Relaxed structures from a DFT study of the reaction N-H* + Si(OMe)4 → N-Si(OMe)3* + MeOH (first ligand exchange) on β-Si3N4(0001) with 6.0 NH2 and 6.0 NH per nm²

They can include metastable forms, forms that only their symmetry keeps from distorting, and reference structures, such as a clean host or a free molecule. Many lattices were held, and may come from another functional. Learned potentials proposed many of the starting structures, and made any amorphous part.

A slab (4 C, 57 H, 69 N, 4 O and 46 Si atoms), relaxed in r2SCAN+rVV10 with the first 60 atoms held:
180
Lattice="13.1581 0 0 -6.5791 11.3953 0 0 0 27.5" pbc="T T F"
H 10.907 0.976 6
H 6.859 1.361 6
H 1.971 1.461 6
H 4.328 4.775 6
H 0.28 5.159 6
H 8.55 5.26 6
H -2.251 8.573 6
H 6.859 8.958 6
H 1.971 9.058 6
H 4.546 1.866 6.36
H -0.657 2.727 6.36
H 9.268 3.005 6.359
H -2.033 5.664 6.36
H 5.922 6.525 6.36
H 2.69 6.803 6.359
H 4.546 9.463 6.36
H -0.657 10.323 6.36
H -3.89 10.602 6.359
N 8.772 0 7.197
Si 10.487 0.212 7.197
Si 7.731 1.378 7.197
Si 1.52 2.207 7.197
N -0.203 2.392 7.197
N 4.609 2.426 7.197
N 8.752 2.779 7.197
N 2.193 3.798 7.197
Si 3.908 4.011 7.197
Si 1.152 5.177 7.197
Si 8.099 6.006 7.197
N -1.97 6.225 7.197
N 6.376 6.19 7.197
N 2.173 6.577 7.197
N -4.386 7.597 7.197
Si -2.672 7.809 7.197
Si 7.731 8.975 7.197
Si 1.52 9.804 7.197
N -0.203 9.989 7.197
N 4.609 10.023 7.197
N -4.406 10.375 7.197
N 4.386 0 8.649
N 10.985 1.02 8.649
N 1.97 1.372 8.649
N 6.782 1.406 8.649
Si 5.059 1.591 8.649
Si -1.152 2.42 8.649
Si 9.251 3.586 8.649
N -2.193 3.798 8.649
N 4.406 4.818 8.649
N 0.203 5.205 8.649
N 8.549 5.171 8.649
Si -1.52 5.39 8.649
Si 5.427 6.218 8.649
Si 2.672 7.384 8.649
N 4.386 7.597 8.649
N -2.173 8.617 8.649
N 1.97 8.969 8.649
N 6.782 9.003 8.649
Si 5.059 9.188 8.649
Si -1.152 10.017 8.649
Si -3.908 11.183 8.649
N 8.772 0 10.129
Si 10.493 0.2 10.101
Si 7.738 1.389 10.1
Si 1.506 2.208 10.102
N -0.219 2.391 10.094
N 4.616 2.413 10.094
N 8.759 2.792 10.093
N 2.193 3.798 10.133
Si 3.914 3.999 10.102
Si 1.159 5.189 10.101
Si 8.085 6.007 10.101
N -1.962 6.211 10.095
N 6.36 6.191 10.095
N 2.182 6.59 10.094
N -4.386 7.597 10.135
Si -2.664 7.798 10.102
Si 7.737 8.988 10.102
Si 1.506 9.805 10.101
N -0.219 9.989 10.094
N 4.618 10.01 10.095
N -4.399 10.389 10.095
N 4.386 0.001 11.647
N 10.992 1 11.554
N 1.952 1.375 11.556
N 6.794 1.421 11.554
Si 5.075 1.588 11.555
Si -1.163 2.405 11.556
Si 9.247 3.601 11.554
N -2.193 3.797 11.646
N 4.414 4.801 11.556
N 0.215 5.217 11.555
N 8.531 5.174 11.556
Si -1.504 5.383 11.555
Si 5.415 6.209 11.556
Si 2.666 7.401 11.555
N 4.386 7.599 11.648
N -2.166 8.6 11.557
N 1.95 8.972 11.554
N 6.795 9.019 11.558
Si 5.074 9.186 11.558
Si -1.162 10.007 11.556
Si -3.911 11.198 11.556
N -0.155 2.419 12.936
N 4.563 2.45 12.939
N 8.757 2.726 12.937
N -2.021 6.246 12.937
N 6.422 6.225 12.937
N 2.179 6.515 12.932
N -0.157 10.023 12.937
N 4.564 10.051 12.943
N -4.399 10.32 12.939
Si 10.477 0.23 13.021
Si 7.725 1.363 13.014
Si 1.538 2.207 13.018
Si 3.899 4.024 13.018
Si 1.146 5.157 13.016
Si 8.115 6.009 13.016
Si -2.681 7.821 13.017
Si 7.725 8.961 13.019
Si 1.539 9.807 13.019
N 8.773 0.001 13.171
N 2.195 3.796 13.183
N -4.385 7.597 13.185
H 4.139 1.817 13.619
H 9.531 2.656 13.6
H -0.498 3.093 13.622
H -2.443 5.613 13.618
H 2.938 6.468 13.613
H 6.086 6.909 13.617
H 4.122 9.418 13.613
H -3.639 10.272 13.619
H -0.487 10.716 13.612
N 10.9 1.14 14.419
N 6.736 1.301 14.431
N 2.101 1.373 14.425
N 4.342 4.927 14.425
N 0.143 5.094 14.424
N 8.667 5.166 14.425
N -2.226 8.719 14.425
N 6.72 8.896 14.427
N 2.099 8.96 14.408
H 6.066 2.051 14.547
H 8.353 4.207 14.516
H 5.325 5.136 14.544
H -0.527 5.843 14.542
H 1.798 7.999 14.511
H -1.239 8.923 14.52
H 6.042 9.641 14.528
H 1.788 0.42 14.55
H 11.871 1.349 14.599
H 10.368 0.937 15.257
H 7.291 1.161 15.269
H 2.025 1.905 15.282
H 3.927 4.589 15.283
H 0.646 4.908 15.282
H 8.54 5.682 15.286
H -2.612 8.351 15.286
H 7.23 8.739 15.288
H 2.057 9.459 15.288
H -0.661 10.833 16.06
H 9.525 2.952 16.316
H 4.354 10.486 16.413
H 4.112 8.741 16.623
H 0.027 9.329 16.737
O 8.977 1.047 16.816
H 7.886 2.812 16.998
C -0.475 10.271 16.98
C 8.917 2.451 17.073
C 3.971 9.716 17.092
O 2.573 9.891 17.328
H -1.431 10.054 17.462
Si 1.904 11.279 17.845
O 0.305 11.045 17.894
H 4.526 9.756 18.035
H 9.308 2.679 18.068
O 8.961 0.359 19.322
H 2.302 10.041 20.509
C 1.977 11.088 20.513
H 0.89 11.121 20.626
H 9.022 0.203 21.357

A slab (3 C, 53 H, 69 N, 3 O and 46 Si atoms), relaxed in r2SCAN+rVV10 with the first 60 atoms held:
174
Lattice="13.1581 0 0 -6.5791 11.3953 0 0 0 27.5" pbc="T T F"
H 10.907 0.976 6
H 6.859 1.361 6
H 1.971 1.461 6
H 4.328 4.775 6
H 0.28 5.159 6
H 8.55 5.26 6
H -2.251 8.573 6
H 6.859 8.958 6
H 1.971 9.058 6
H 4.546 1.866 6.36
H -0.657 2.727 6.36
H 9.269 3.005 6.359
H -2.033 5.664 6.36
H 5.922 6.525 6.36
H 2.689 6.803 6.359
H 4.546 9.463 6.36
H -0.657 10.323 6.36
H -3.89 10.602 6.359
N 8.772 0 7.197
Si 10.487 0.212 7.197
Si 7.731 1.379 7.197
Si 1.52 2.207 7.197
N -0.203 2.392 7.197
N 4.609 2.426 7.197
N 8.752 2.779 7.197
N 2.193 3.798 7.197
Si 3.908 4.011 7.197
Si 1.152 5.177 7.197
Si 8.099 6.006 7.197
N -1.97 6.225 7.197
N 6.376 6.191 7.197
N 2.173 6.577 7.197
N -4.386 7.597 7.197
Si -2.672 7.809 7.197
Si 7.731 8.975 7.197
Si 1.52 9.804 7.197
N -0.203 9.989 7.197
N 4.609 10.023 7.197
N -4.406 10.375 7.197
N 4.386 0 8.649
N 10.985 1.02 8.649
N 1.97 1.372 8.649
N 6.783 1.406 8.649
Si 5.059 1.591 8.649
Si -1.152 2.42 8.649
Si 9.251 3.586 8.649
N -2.193 3.799 8.649
N 4.406 4.818 8.649
N 0.203 5.205 8.649
N 8.549 5.171 8.649
Si -1.52 5.389 8.649
Si 5.427 6.218 8.649
Si 2.672 7.384 8.649
N 4.386 7.597 8.649
N -2.173 8.617 8.649
N 1.97 8.969 8.649
N 6.782 9.003 8.649
Si 5.059 9.188 8.649
Si -1.152 10.017 8.649
Si -3.908 11.183 8.649
Si 10.492 0.201 10.1
Si 7.739 1.389 10.101
Si 1.505 2.208 10.101
N -0.219 2.394 10.094
N 4.616 2.413 10.094
N 8.761 2.791 10.094
N 2.192 3.8 10.131
Si 3.913 3.998 10.1
Si 1.158 5.19 10.102
Si 8.086 6.006 10.101
N -1.961 6.211 10.094
N 6.36 6.19 10.094
N 2.182 6.59 10.095
N -4.385 7.597 10.131
Si -2.664 7.797 10.1
Si 7.74 8.987 10.1
Si 1.506 9.803 10.103
N -0.219 9.987 10.093
N 4.616 10.009 10.095
N -4.4 10.39 10.094
N 2.193 11.393 10.125
N 4.385 0.002 11.643
N 10.99 1.004 11.551
N 1.953 1.378 11.555
N 6.796 1.421 11.551
Si 5.079 1.587 11.555
Si -1.163 2.407 11.557
Si 9.244 3.6 11.557
N -2.194 3.798 11.649
N 4.41 4.801 11.555
N 0.215 5.224 11.558
N 8.531 5.175 11.555
Si -1.507 5.385 11.557
Si 5.417 6.205 11.555
Si 2.669 7.4 11.556
N -2.168 8.601 11.554
N 1.946 8.968 11.562
N 6.796 9.014 11.553
Si 5.077 9.185 11.554
Si -1.165 10.008 11.552
Si -3.912 11.201 11.554
N 4.388 7.597 11.652
N -0.158 2.415 12.938
N 4.573 2.451 12.939
N 8.744 2.731 12.941
N 6.421 6.217 12.938
N -2.023 6.251 12.939
N 2.189 6.515 12.946
N -0.162 10.025 12.933
N 4.574 10.059 12.933
N -4.406 10.326 12.935
Si 10.476 0.233 13.016
Si 7.72 1.364 13.02
Si 1.536 2.206 13.02
Si 3.901 4.016 13.014
Si 1.144 5.154 13.018
Si 8.117 6.008 13.016
Si -2.686 7.827 13.015
Si 7.724 8.965 13.016
Si 1.531 9.825 13.016
N 8.774 0.003 13.144
N 2.196 3.796 13.18
N 8.769 7.598 13.178
H 4.169 1.817 13.629
H 9.502 2.676 13.624
H -0.505 3.077 13.633
H -2.46 5.618 13.611
H 2.982 6.403 13.584
H 6.09 6.91 13.611
H -3.648 10.277 13.619
H -0.495 10.717 13.607
H 4.255 9.43 13.666
H 1.819 7.947 14.28
N 10.886 1.126 14.433
N 6.744 1.253 14.432
N 2.102 1.377 14.427
N 4.342 4.928 14.419
N 0.14 5.094 14.421
N 8.68 5.179 14.424
N -2.245 8.738 14.414
N 1.972 8.948 14.44
N 6.732 8.886 14.428
H 5.33 5.116 14.538
H -0.561 5.817 14.517
H -1.267 8.971 14.523
H 1.788 0.424 14.558
H 11.865 1.304 14.611
H 8.379 4.222 14.554
H 6.085 9.638 14.626
H 6.095 1.992 14.657
H 7.221 0.866 15.238
H 10.407 0.781 15.258
H 2.027 1.912 15.283
H 3.924 4.589 15.277
H 0.63 4.928 15.29
H 8.612 5.711 15.281
H -2.651 8.408 15.28
H 7.232 8.612 15.263
H 4.593 7.318 15.721
Si 2.378 9.351 16.026
H -0.082 7.605 16.119
O 2.048 10.938 16.282
O 3.952 9.172 16.433
C 4.521 7.885 16.656
C 0.178 8.195 17.006
H -0.362 9.15 16.957
H 5.527 8.028 17.056
O 1.58 8.393 17.093
H 3.926 7.318 17.38
C 8.908 0.141 17.545
H 8.664 1.204 17.475
H 9.966 0.031 17.805
H -0.146 7.656 17.899
H 1.723 11.082 18.336

A slab (3 C, 53 H, 69 N, 3 O and 46 Si atoms), relaxed in r2SCAN+rVV10 with the first 60 atoms held:
174
Lattice="13.1581 0 0 -6.5791 11.3953 0 0 0 27.5" pbc="T T F"
H 10.907 0.976 6
H 6.859 1.361 6
H 1.971 1.461 6
H 4.328 4.775 6
H 0.28 5.159 6
H 8.55 5.26 6
H -2.251 8.573 6
H 6.859 8.958 6
H 1.971 9.058 6
H 4.546 1.866 6.36
H -0.657 2.727 6.36
H 9.269 3.005 6.359
H -2.033 5.664 6.36
H 5.922 6.525 6.36
H 2.689 6.803 6.359
H 4.546 9.463 6.36
H -0.657 10.323 6.36
H -3.89 10.602 6.359
N 8.772 0 7.197
Si 10.487 0.212 7.197
Si 7.731 1.379 7.197
Si 1.52 2.207 7.197
N -0.203 2.392 7.197
N 4.609 2.426 7.197
N 8.752 2.779 7.197
N 2.193 3.798 7.197
Si 3.908 4.011 7.197
Si 1.152 5.177 7.197
Si 8.099 6.006 7.197
N -1.97 6.225 7.197
N 6.376 6.191 7.197
N 2.173 6.577 7.197
N -4.386 7.597 7.197
Si -2.672 7.809 7.197
Si 7.731 8.975 7.197
Si 1.52 9.804 7.197
N -0.203 9.989 7.197
N 4.609 10.023 7.197
N -4.406 10.375 7.197
N 4.386 0 8.649
N 10.985 1.02 8.649
N 1.97 1.372 8.649
N 6.783 1.406 8.649
Si 5.059 1.591 8.649
Si -1.152 2.42 8.649
Si 9.251 3.586 8.649
N -2.193 3.799 8.649
N 4.406 4.818 8.649
N 0.203 5.205 8.649
N 8.549 5.171 8.649
Si -1.52 5.389 8.649
Si 5.427 6.218 8.649
Si 2.672 7.384 8.649
N 4.386 7.597 8.649
N -2.173 8.617 8.649
N 1.97 8.969 8.649
N 6.782 9.003 8.649
Si 5.059 9.188 8.649
Si -1.152 10.017 8.649
Si -3.908 11.183 8.649
Si 10.492 0.201 10.101
Si 7.739 1.389 10.101
Si 1.505 2.208 10.101
N -0.219 2.394 10.095
N 4.616 2.413 10.094
N 8.762 2.791 10.094
N 2.192 3.799 10.131
Si 3.914 3.998 10.1
Si 1.158 5.189 10.101
Si 8.087 6.007 10.101
N -1.961 6.212 10.095
N 6.362 6.19 10.093
N 2.183 6.589 10.093
N -4.385 7.597 10.131
Si -2.664 7.798 10.102
Si 7.739 8.987 10.1
Si 1.505 9.803 10.102
N -0.219 9.988 10.093
N 4.617 10.009 10.095
N -4.4 10.39 10.094
N 2.193 11.392 10.125
N 4.383 0.003 11.641
N 10.992 1.001 11.554
N 1.951 1.378 11.556
N 6.794 1.423 11.551
Si 5.078 1.588 11.555
Si -1.163 2.407 11.559
Si 9.246 3.6 11.557
N 4.413 4.8 11.555
N 0.216 5.225 11.558
N 8.534 5.175 11.554
Si -1.506 5.386 11.558
Si 5.42 6.205 11.555
Si 2.671 7.398 11.551
N 4.389 7.596 11.649
N -2.168 8.601 11.555
N 1.944 8.964 11.56
N 6.795 9.016 11.555
Si 5.076 9.184 11.555
Si -1.167 10.009 11.553
Si -3.914 11.202 11.554
N -2.192 3.798 11.65
N -0.158 2.415 12.941
N 4.576 2.451 12.942
N 8.747 2.729 12.939
N 6.426 6.22 12.936
N -2.017 6.253 12.941
N 2.201 6.511 12.944
N -0.168 10.027 12.934
N 4.561 10.05 12.936
N -4.405 10.326 12.937
Si 10.47 0.23 13.017
Si 7.72 1.364 13.018
Si 1.537 2.207 13.021
Si 3.904 4.016 13.014
Si 1.147 5.155 13.017
Si 8.121 6.008 13.016
Si -2.678 7.83 13.021
Si 7.729 8.961 13.013
Si 1.523 9.822 13.011
N 8.768 0.001 13.139
N 2.198 3.796 13.178
N -4.384 7.598 13.179
H 4.165 1.817 13.629
H 9.502 2.674 13.626
H -0.504 3.079 13.635
H -2.451 5.621 13.616
H 3.004 6.377 13.566
H 6.092 6.908 13.613
H 4.177 9.42 13.638
H -3.643 10.274 13.615
H -0.506 10.709 13.616
H 1.908 7.93 14.211
N 10.878 1.115 14.439
N 6.748 1.258 14.436
N 2.108 1.38 14.426
N 4.338 4.938 14.415
N 0.143 5.097 14.42
N 8.683 5.177 14.423
N -2.253 8.738 14.425
N 1.993 8.934 14.42
N 6.725 8.893 14.423
H 5.322 5.135 14.545
H -0.552 5.826 14.51
H 1.8 0.427 14.564
H 11.855 1.309 14.611
H 8.379 4.221 14.551
H -1.285 8.981 14.589
H 6.083 9.663 14.56
H 6.095 1.997 14.651
H 10.412 0.732 15.255
H 7.243 0.916 15.251
H 2.049 1.918 15.281
H 3.905 4.621 15.273
H 0.64 4.946 15.289
H 8.612 5.709 15.28
H -2.709 8.443 15.277
H 7.235 8.687 15.274
H 4.254 7.615 15.58
Si 1.866 9.287 16.065
H -0.468 7.324 16.306
O 2.311 10.85 16.289
C 4.155 8.03 16.589
H 4.73 8.964 16.639
O 0.383 9.174 16.746
O 2.792 8.25 16.933
C -0.209 7.956 17.165
H 4.576 7.321 17.306
H 9.143 1.083 17.499
C 8.806 0.047 17.582
H -1.126 8.198 17.707
H 0.46 7.398 17.828
H 7.777 0.03 17.954
H 2.869 10.918 18.299

A slab (3 C, 53 H, 69 N, 3 O and 46 Si atoms), relaxed in r2SCAN+rVV10 with the first 60 atoms held:
174
Lattice="13.1581 0 0 -6.5791 11.3953 0 0 0 27.5" pbc="T T F"
H 10.907 0.976 6
H 6.859 1.361 6
H 1.971 1.461 6
H 4.328 4.775 6
H 0.28 5.159 6
H 8.55 5.26 6
H -2.251 8.573 6
H 6.859 8.958 6
H 1.971 9.058 6
H 4.546 1.866 6.36
H -0.657 2.727 6.36
H 9.269 3.005 6.359
H -2.033 5.664 6.36
H 5.922 6.525 6.36
H 2.689 6.803 6.359
H 4.546 9.463 6.36
H -0.657 10.323 6.36
H -3.89 10.602 6.359
N 8.772 0 7.197
Si 10.487 0.212 7.197
Si 7.731 1.379 7.197
Si 1.52 2.207 7.197
N -0.203 2.392 7.197
N 4.609 2.426 7.197
N 8.752 2.779 7.197
N 2.193 3.798 7.197
Si 3.908 4.011 7.197
Si 1.152 5.177 7.197
Si 8.099 6.006 7.197
N -1.97 6.225 7.197
N 6.376 6.191 7.197
N 2.173 6.577 7.197
N -4.386 7.597 7.197
Si -2.672 7.809 7.197
Si 7.731 8.975 7.197
Si 1.52 9.804 7.197
N -0.203 9.989 7.197
N 4.609 10.023 7.197
N -4.406 10.375 7.197
N 4.386 0 8.649
N 10.985 1.02 8.649
N 1.97 1.372 8.649
N 6.783 1.406 8.649
Si 5.059 1.591 8.649
Si -1.152 2.42 8.649
Si 9.251 3.586 8.649
N -2.193 3.799 8.649
N 4.406 4.818 8.649
N 0.203 5.205 8.649
N 8.549 5.171 8.649
Si -1.52 5.389 8.649
Si 5.427 6.218 8.649
Si 2.672 7.384 8.649
N 4.386 7.597 8.649
N -2.173 8.617 8.649
N 1.97 8.969 8.649
N 6.782 9.003 8.649
Si 5.059 9.188 8.649
Si -1.152 10.017 8.649
Si -3.908 11.183 8.649
Si 10.492 0.201 10.101
Si 7.739 1.39 10.102
Si 1.505 2.208 10.101
N -0.219 2.393 10.094
N 4.618 2.413 10.094
N 8.761 2.791 10.094
N 2.192 3.799 10.132
Si 3.914 3.998 10.101
Si 1.159 5.189 10.101
Si 8.087 6.006 10.101
N -1.961 6.212 10.094
N 6.361 6.19 10.093
N 2.182 6.59 10.094
N -4.385 7.597 10.133
Si -2.665 7.797 10.101
Si 7.739 8.987 10.101
Si 1.505 9.803 10.102
N -0.22 9.988 10.093
N 4.617 10.01 10.095
N -4.4 10.39 10.094
N 2.193 11.393 10.131
N 4.383 0.003 11.643
N 10.989 1.004 11.554
N 1.95 1.377 11.555
N 6.798 1.421 11.554
Si 5.081 1.588 11.556
Si -1.164 2.409 11.555
Si 9.245 3.599 11.558
N -2.194 3.799 11.647
N 4.411 4.802 11.554
N 0.215 5.226 11.557
N 8.533 5.175 11.555
Si -1.507 5.386 11.556
Si 5.419 6.205 11.554
Si 2.671 7.4 11.553
N 4.389 7.597 11.648
N -2.168 8.601 11.555
N 1.944 8.967 11.56
N 6.796 9.014 11.555
Si 5.077 9.185 11.555
Si -1.167 10.01 11.551
Si -3.913 11.201 11.555
N -0.156 2.426 12.935
N 4.568 2.454 12.937
N 8.748 2.727 12.94
N 6.424 6.219 12.936
N -2.021 6.25 12.938
N 2.196 6.514 12.945
N -0.166 10.03 12.93
N 4.568 10.055 12.932
N -4.406 10.324 12.938
Si 10.476 0.231 13.019
Si 7.718 1.364 13.028
Si 1.537 2.21 13.018
Si 3.902 4.02 13.015
Si 1.146 5.157 13.016
Si 8.118 6.008 13.017
Si -2.68 7.826 13.019
Si 7.724 8.962 13.018
Si 1.524 9.82 13.014
N 8.773 -0.001 13.172
N 2.196 3.799 13.18
N -4.385 7.598 13.183
H 4.168 1.82 13.629
H 9.5 2.678 13.63
H -0.496 3.105 13.618
H -2.457 5.617 13.611
H 2.995 6.389 13.573
H 6.086 6.904 13.614
H -3.647 10.277 13.619
H -0.504 10.716 13.607
H 4.261 9.432 13.674
H 1.882 7.92 14.247
N 10.916 1.134 14.426
N 6.734 1.271 14.426
N 2.096 1.377 14.426
N 4.334 4.941 14.414
N 0.14 5.095 14.418
N 8.681 5.175 14.424
N -2.234 8.728 14.424
N 1.962 8.926 14.425
N 6.728 8.88 14.429
H 1.783 0.423 14.55
H 11.903 1.341 14.516
H 5.314 5.151 14.547
H -0.556 5.823 14.519
H -1.255 8.954 14.549
H 8.376 4.22 14.557
H 6.063 9.619 14.615
H 6.073 1.997 14.652
H 7.127 0.79 15.226
H 10.566 0.697 15.272
H 2.012 1.909 15.282
H 3.896 4.638 15.274
H 0.632 4.921 15.284
H 8.619 5.709 15.28
H -2.657 8.406 15.285
H 7.224 8.606 15.266
Si 2.342 9.372 15.994
O 3.934 9.711 16.169
H 0.293 7.303 16.346
O 1.447 10.693 16.403
O 2.045 8.17 17.07
H 5.728 9.4 17.1
C 0.714 7.713 17.271
C 4.687 9.6 17.367
H 9.139 0.662 17.512
H 0.064 8.525 17.619
C 1.695 11.391 17.614
H 7.395 0.602 17.846
H 4.649 10.534 17.939
H 0.734 6.927 18.03
H 4.318 8.782 17.992
H 1.875 10.703 18.45

A slab (3 C, 53 H, 69 N, 3 O and 46 Si atoms), relaxed in r2SCAN+rVV10 with the first 60 atoms held:
174
Lattice="13.1581 0 0 -6.5791 11.3953 0 0 0 27.5" pbc="T T F"
H 10.907 0.976 6
H 6.859 1.361 6
H 1.971 1.461 6
H 4.328 4.775 6
H 0.28 5.159 6
H 8.55 5.26 6
H -2.251 8.573 6
H 6.859 8.958 6
H 1.971 9.058 6
H 4.546 1.866 6.36
H -0.657 2.727 6.36
H 9.268 3.005 6.359
H -2.033 5.664 6.36
H 5.922 6.525 6.36
H 2.69 6.803 6.359
H 4.546 9.463 6.36
H -0.657 10.323 6.36
H -3.89 10.602 6.359
N 8.772 0 7.197
Si 10.487 0.212 7.197
Si 7.731 1.378 7.197
Si 1.52 2.207 7.197
N -0.203 2.392 7.197
N 4.609 2.426 7.197
N 8.752 2.779 7.197
N 2.193 3.798 7.197
Si 3.908 4.011 7.197
Si 1.152 5.177 7.197
Si 8.099 6.006 7.197
N -1.97 6.225 7.197
N 6.376 6.19 7.197
N 2.173 6.577 7.197
N -4.386 7.597 7.197
Si -2.672 7.809 7.197
Si 7.731 8.975 7.197
Si 1.52 9.804 7.197
N -0.203 9.989 7.197
N 4.609 10.023 7.197
N -4.406 10.375 7.197
N 4.386 0 8.649
N 10.985 1.02 8.649
N 1.97 1.372 8.649
N 6.782 1.406 8.649
Si 5.059 1.591 8.649
Si -1.152 2.42 8.649
Si 9.251 3.586 8.649
N -2.193 3.798 8.649
N 4.406 4.818 8.649
N 0.203 5.205 8.649
N 8.549 5.171 8.649
Si -1.52 5.39 8.649
Si 5.427 6.218 8.649
Si 2.672 7.384 8.649
N 4.386 7.597 8.649
N -2.173 8.617 8.649
N 1.97 8.969 8.649
N 6.782 9.003 8.649
Si 5.059 9.188 8.649
Si -1.152 10.017 8.649
Si -3.908 11.183 8.649
Si 10.492 0.201 10.101
Si 7.739 1.39 10.102
Si 1.506 2.208 10.102
N -0.218 2.393 10.092
N 4.618 2.413 10.095
N 8.76 2.792 10.094
N 2.193 3.799 10.133
Si 3.914 3.998 10.101
Si 1.159 5.19 10.102
Si 8.086 6.006 10.102
N -1.961 6.213 10.094
N 6.36 6.19 10.094
N 2.183 6.591 10.095
N -4.386 7.597 10.133
Si -2.665 7.797 10.101
Si 7.738 8.987 10.103
Si 1.505 9.803 10.103
N -0.219 9.988 10.092
N 4.617 10.009 10.096
N -4.401 10.39 10.094
N 2.192 11.393 10.132
N 10.989 1.006 11.55
N 4.382 0.001 11.642
N 1.951 1.376 11.556
N 6.797 1.419 11.556
Si 5.079 1.585 11.555
Si -1.164 2.41 11.552
Si 9.246 3.601 11.557
N -2.193 3.8 11.645
N 4.412 4.801 11.556
N 0.217 5.225 11.557
N 8.532 5.175 11.556
Si -1.505 5.386 11.556
Si 5.419 6.207 11.556
Si 2.67 7.401 11.556
N -2.169 8.601 11.555
N 1.946 8.97 11.562
N 6.795 9.015 11.557
Si 5.076 9.187 11.558
Si -1.167 10.008 11.55
Si -3.914 11.199 11.555
N 4.388 7.598 11.652
N -0.154 2.431 12.929
N 4.568 2.446 12.938
N 8.752 2.728 12.938
N 6.423 6.219 12.938
N -2.02 6.251 12.936
N 2.192 6.513 12.944
N -0.163 10.035 12.927
N 4.569 10.062 12.934
N -4.405 10.323 12.939
Si 10.48 0.24 13.02
Si 7.723 1.367 13.024
Si 1.537 2.208 13.018
Si 3.904 4.015 13.015
Si 1.147 5.154 13.017
Si 8.118 6.007 13.019
Si -2.683 7.824 13.016
Si 7.721 8.962 13.023
Si 1.528 9.821 13.016
N 8.776 0.002 13.181
N 2.199 3.796 13.185
N -4.388 7.599 13.184
H 4.164 1.813 13.628
H 9.513 2.669 13.618
H -0.497 3.109 13.61
H -2.442 5.617 13.616
H 2.983 6.409 13.584
H 6.087 6.906 13.615
H -3.647 10.279 13.622
H -0.502 10.717 13.607
H 4.254 9.445 13.678
H 1.785 7.93 14.287
N 10.91 1.177 14.404
N 6.74 1.282 14.437
N 2.09 1.372 14.427
N 4.353 4.919 14.422
N 0.141 5.091 14.419
N 8.68 5.176 14.425
N -2.224 8.722 14.422
N 1.944 8.929 14.435
N 6.722 8.882 14.432
H 1.774 0.419 14.549
H 11.894 1.381 14.516
H 5.339 5.121 14.531
H -1.233 8.9 14.53
H 6.097 2.038 14.623
H 8.386 4.218 14.555
H -0.531 5.834 14.558
H 6.048 9.614 14.612
H 10.522 0.782 15.252
H 7.243 0.981 15.265
H 2.008 1.902 15.285
H 3.957 4.553 15.279
H 0.609 4.84 15.279
H 8.62 5.707 15.283
H -2.626 8.37 15.282
H 7.208 8.611 15.277
H 2.307 6.388 15.994
Si 2.293 9.422 16.008
O 3.833 9.979 16.045
H -0.64 10.473 16.114
H 3.84 7.092 16.543
O 1.376 10.632 16.616
C 2.787 6.94 16.812
C 0.015 10.434 16.991
H 5.47 10.735 17.004
O 2.122 8.171 17.053
C 4.441 10.45 17.24
H -0.117 9.477 17.507
H 3.911 11.324 17.636
H 2.734 6.338 17.723
H -0.268 11.243 17.669
H 4.453 9.671 18.01
